Calculated properties

[r²SCAN] V6CuAg3 (Amm2): density = 8.033 g/cm³, mean distance to the nearest neighbour = 2.599 Å, lattice constant a = 4.307 Å, lattice constant b = 4.308 Å, lattice constant c = 15.44 Å, mean distance from Cu to its 14 nearest neighbours = 2.876 Å
[r²SCAN] MnSn4Te2Se3 (Cm): density = 6.005 g/cm³, mean distance to the nearest neighbour = 2.857 Å, lattice constant a = 13.58 Å, lattice constant b = 6.091 Å, lattice constant c = 9.562 Å, β of the conventional cell = 134.4 °
[r²SCAN] Y6As2P3Bi (C2): density = 5.481 g/cm³, mean distance to the nearest neighbour = 2.848 Å, lattice constant a = 7.162 Å, lattice constant b = 12.39 Å, lattice constant c = 7.142 Å, β of the conventional cell = 109.7 °
[r²SCAN] Sc2Cu5NiGe (Cm): density = 7.040 g/cm³, mean distance to the nearest neighbour = 2.431 Å, lattice constant a = 8.591 Å, lattice constant b = 5.165 Å, lattice constant c = 5.820 Å, β of the conventional cell = 100.1 °
[rev-vdW-DF2] Sn2TiTe6 (P-31m): density = 6.375 g/cm³, mean distance to the nearest neighbour = 2.845 Å, lattice constant a = 7.358 Å, mean distance from Te to its 3 nearest neighbours = 2.956 Å
[HSE06] LuAlHF5 (I4mm): density = 4.109 g/cm³, mean distance to the nearest neighbour = 1.815 Å, lattice constant a = 5.591 Å, lattice constant c = 7.702 Å, mean distance from F to its nearest neighbour = 1.814 Å, mean distance from H to its nearest neighbour = 1.684 Å
[r²SCAN] Ni6AlCu (C2/m): density = 8.452 g/cm³, mean distance to the nearest neighbour = 2.470 Å, mean distance from Al to its 12 nearest neighbours = 2.492 Å
[HSE06] Ca4GeTe3S2 (P1): density = 3.960 g/cm³, mean distance to the nearest neighbour = 2.827 Å, lattice constant a = 6.204 Å, lattice constant b = 7.379 Å, lattice constant c = 7.458 Å, mean distance from S to its nearest neighbour = 2.633 Å
[r²SCAN] Mg6Sb2N (Fm-3m): density = 3.856 g/cm³, mean distance to the nearest neighbour = 2.371 Å, lattice constant a = 8.857 Å, mean distance from Sb to its 12 nearest neighbours = 3.132 Å
[r²SCAN] Mo3WCr9 (R3m): density = 9.334 g/cm³, mean distance to the nearest neighbour = 2.447 Å, lattice constant a = 4.719 Å, lattice constant c = 26.00 Å, mean distance from W to its 15 nearest neighbours = 2.805 Å, mean distance from Mo to its 15 nearest neighbours = 2.806 Å
[r²SCAN] NbV3Cr2Co2 (I4mm) (remark: doubtful): density = 7.537 g/cm³, mean distance to the nearest neighbour = 2.528 Å, lattice constant a = 4.197 Å, lattice constant c = 11.70 Å, mean distance from V to its 14 nearest neighbours = 2.721 Å, mean distance from Nb to its 14 nearest neighbours = 2.748 Å
[r²SCAN] SnPbGe10S2Se10 (Cm): density = 5.439 g/cm³, mean distance to the nearest neighbour = 2.617 Å, lattice constant a = 13.69 Å, lattice constant b = 7.884 Å, lattice constant c = 12.76 Å, β of the conventional cell = 122.3 °
[r²SCAN] Ag4Pd2InSb (Immm): density = 10.12 g/cm³, mean distance to the nearest neighbour = 2.811 Å, lattice constant a = 4.858 Å, lattice constant b = 4.875 Å, lattice constant c = 12.21 Å, mean distance from Ag to its 10 nearest neighbours = 2.913 Å
[r²SCAN] Ni3Pt3Al2 (Fmmm): density = 13.01 g/cm³, mean distance to the nearest neighbour = 2.605 Å, lattice constant a = 7.152 Å, lattice constant b = 7.577 Å, lattice constant c = 7.680 Å, mean distance from Ni to its 12 nearest neighbours = 2.642 Å
[r²SCAN] TaNb5B8 (C2): density = 8.322 g/cm³, mean distance to the nearest neighbour = 2.070 Å, lattice constant a = 4.559 Å, lattice constant b = 14.07 Å, lattice constant c = 4.559 Å, β of the conventional cell = 92.89 °
[r²SCAN] NaSr3PbB3N6 (R-3m): density = 4.712 g/cm³, mean distance to the nearest neighbour = 1.810 Å, lattice constant a = 10.64 Å, lattice constant c = 6.574 Å, mean distance from Sr to its 6 nearest neighbours = 2.708 Å, mean distance from Pb to its 6 nearest neighbours = 2.771 Å